SrGa2(P2O7)2 [P-1], (001) facet, terminated by half a plane of Ga over O, from the bulk band edges by hybrid DFT (HSE06) => E_vac − E_CBM 2.31 eV
Hf2ON2 [P1], oxygen monovacancy (VO), Wyck. 1a, frac. coords. 0.52 0.99 0.7 by r2SCAN with HSE06 band edges (remark: further charges may be stable) => ZPL for capture of a valence-band hole (initial charge state +1) 1.73 eV, Franck-Condon shift d_FC for capture of a hole by a center of charge +1 0.75 eV, mean phonon energy of the q → q + 1 hole-capture transition with q = +1 46 meV, lower bound on the HR factor for hole capture at charge +1 16.3, crossing-point barrier for nonradiative multiphonon hole capture by the center in charge state +1 0.32 eV, emission peak energy for radiative hole capture in charge state +1 0.97 eV
silver copper fluoride (AgCu3F9) [P2_1/m], (010) facet, terminated by AgF2 (out of AgF3) over 3 F and, on the other side, terminated by F (out of AgF3) over 3 F by DFT (r2SCAN) => mean surface energy γ 0.52 J m⁻², mean direction-averaged surface stress (tensile positive) 0.6 N/m
L12 NbIr3, (111) facet, terminated by NbIr3 over NbIr3 by DFT (r2SCAN) => shift of the outer Nb atoms toward the vacuum, relative to the slab midplane -0.07 Å, shift of the outer Ir atoms toward the vacuum, relative to the slab midplane -0.07 Å
intermetallic LaIn3 [Pm-3m], (100) facet, terminated by 2 In over LaIn by DFT (r2SCAN) => work function Φ 4.04 eV
strontium zinc oxide (Sr2ZnO3) [Pnma], aluminum-on-zinc substitution (AlZn) by r2SCAN with HSE06 band edges => (0/+) thermodynamic transition level above the valence band edge 4.27 eV, (0/+) thermodynamic transition level below the conduction band edge 0.03 eV
alpha-Mg2V2O7, vanadium monovacancy (v_V), Wyckoff 4e, fractional coordinates (0.36, 0.74, 0.03), defect formation energy minimized over allowed chemical potentials by r2SCAN with HSE06 band edges (remark: further charges may be stable) => charge-state -3 formation energy (E_F at the VB maximum) 15.99 eV, charge-state -4 formation energy (E_F at the VB maximum) 21.14 eV, charge-state -5 formation energy (E_F at the VB maximum) 25.19 eV
zircon (ZrSiO4), aluminum–aluminum complex (AlSi–AlSi) by hybrid DFT (HSE06) (remark: the host may rearrange around Al_Si–Al_Si(+1)) => total magnetization for charge state q = +1 1 Bohr magnetons